Simulation summary

gas-phase reaction Mo(CO)5(PF3) → Mo(CO)5 + PF3; PBE0-D3(BJ); Mo-P distance to the leaving ligand in the reactant 2.369 Å; total Wiberg-Mayer bond order to the leaving ligand 0.64; relaxed force constant of the bond that breaks 164 N/m; Bader charge on the leaving ligand in the reactant -0.09 e; electronic dissociation energy to unrelaxed fragments 179 kJ/mol
gas-phase reaction MoO2Cl2(PH3) → MoO2Cl2 + PH3; PBE0-D3(BJ); Mo-P distance to the leaving ligand in the reactant 2.624 Å; total Wiberg-Mayer bond order to the leaving ligand 0.45; relaxed force constant of the bond that breaks 66 N/m; Bader charge on the leaving ligand in the reactant 0.24 e; electronic dissociation energy to unrelaxed fragments 101 kJ/mol